{"compound": "Zn3BN3", "space_group": "P213", "method": "r²SCAN", "D_calc [g/cc]": 5.30, "energy relative to competing phases [meV/atom]": 69, "E_coh [eV atom⁻¹]": 3.91}
{"compound": "2H-VSe2", "method": "r2SCAN+rVV10", "D_calc [g/cc]": 5.64, "energy relative to competing phases [meV/atom]": 6, "E_coh [eV atom⁻¹]": 4.30}
{"compound": "SiAs2Se5", "space_group": "P-1", "method": "r2SCAN+rVV10", "D_calc [g/cc]": 4.14, "energy relative to competing phases [meV/atom]": 61, "E_coh [eV atom⁻¹]": 3.27}
{"compound": "Co2SrGeO6", "space_group": "P-1", "system": "nonmagnetic calculation", "method": "r2SCAN+U", "D_calc [g/cc]": 5.05}
{"compound": "Ga5Cu2O2N", "space_group": "Cc", "method": "r²SCAN", "D_calc [g/cc]": 6.28, "energy relative to competing phases [meV/atom]": 59, "E_coh [eV atom⁻¹]": 4.07}
{"compound": "CuMn2", "space_group": "I4/mmm", "method": "r²SCAN", "D_calc [g/cc]": 7.18, "energy relative to competing phases [meV/atom]": -78, "E_coh [eV atom⁻¹]": 3.57, "DOS at the Fermi level [per eV per atom]": 0.26}
{"compound": "AlDy2FrO5", "space_group": "R32", "method": "r2SCAN+rVV10", "D_calc [g/cc]": 7.82, "energy relative to competing phases [meV/atom]": 55}
{"compound": "SnGeO", "space_group": "Cmcm", "method": "r2SCAN+rVV10", "D_calc [g/cc]": 6.10, "energy relative to competing phases [meV/atom]": 64, "DOS at the Fermi level [per eV per atom]": 0.06}
{"compound": "V4PbO9", "space_group": "P4/n", "method": "r2SCAN+U", "D_calc [g/cc]": 5.00, "energy relative to competing phases [meV/atom]": 26}
{"compound": "AgCs", "space_group": "Fm-3m", "method": "r²SCAN", "D_calc [g/cc]": 3.64, "E_coh [eV atom⁻¹]": 1.61}
{"compound": "Sc2Au3P4", "space_group": "P-1", "method": "r2SCAN+rVV10", "D_calc [g/cc]": 7.67, "energy relative to competing phases [meV/atom]": 122, "E_coh [eV atom⁻¹]": 4.47, "DOS at the Fermi level [per eV per atom]": 0.19}
{"compound": "LaCr3", "space_group": "P4/nmm", "method": "r²SCAN", "D_calc [g/cc]": 5.70, "energy relative to competing phases [meV/atom]": 333, "E_coh [eV atom⁻¹]": 3.27, "DOS at the Fermi level [per eV per atom]": 0.84}